Computed values

At the Stillinger-Weber (force field) level, Cd2SSe in R3m (-3% biaxial strain in the (0001) plane, other dimensions held) shows a lowest optical phonon at the zone centre (negative if imaginary) of 86.45 cm⁻¹.
According to MACE-MPA-0 (machine-learned potential), Th2Pd intermetallic in I4/mcm, no. 140 has a lowest optical phonon at the zone centre (negative if imaginary) of 56.95 cm⁻¹.
At the MACE-MPA-0 (machine-learned potential) level, Li5SbO in F-43m, no. 216 (on the lattice of Li5BiO) shows a lowest optical phonon at the zone centre (negative if imaginary) of -46.39 cm⁻¹.
According to GGA-PBEsol, anatase TiO2 (+3% biaxial strain in the (001) plane) (remark: doubtful) has a lowest optical phonon at the zone centre (negative if imaginary) of 60.59 cm⁻¹.
At the GGA-PBE level, BaTiTe2H2 in Pmm2 (+2.25% biaxial strain in the (100) plane) shows a lowest optical phonon at the zone centre (negative if imaginary) of 60.22 cm⁻¹.
According to MACE-MPA-0 (machine-learned potential), TiTa2NbN4 in P2/m has a lowest optical phonon at the zone centre (negative if imaginary) of -115.1 cm⁻¹.
At the PET-MAD-S 1.6+D3(BJ) (machine-learned potential) level, wurtzite CdSe in P63mc shows a lowest optical phonon at the zone centre (negative if imaginary) of 37.44 cm⁻¹.
According to PET-OMAD-S (machine-learned potential), RbYAl8 intermetallic in C2/m, no. 12 has a lowest optical phonon at the zone centre (negative if imaginary) of 73.72 cm⁻¹.